Simulation summary

a single niobium adatom at the B-type step edge, with its triangular microfacet, on copper (111) was studied in r2SCAN+rVV10 (remark: the adatom is metastable, as it's lower once it enters or rearranges the surface; functionals disagree on its spin), where its d_NN(Cu) at the step foot equals 2.54 Å, its AIM atomic charge at the step's foot equals 0.81 e and its absolute Hirshfeld spin magnetic moment at the base of the step equals 2.08 μB.
a single Ru adatom on two layers of pseudomorphic Cu on Mo(110) was studied in r2SCAN+rVV10 (remark: probably depends on the cell's size; functionals disagree on its spin; the added element's arrangement is assumed), where its nearest-neighbour distance to Cu at the saddle point for the most facile hop equals 2.40 Å, its transition-state height above the clean surface's topmost atom, for the lowest-barrier hop equals 0.08 Å, its Bader charge at the transition state of the lowest-barrier hop equals -0.12 e and its magnitude of the adatom's Hirshfeld spin moment at the transition state of the lowest-barrier hop equals 1.54 μB.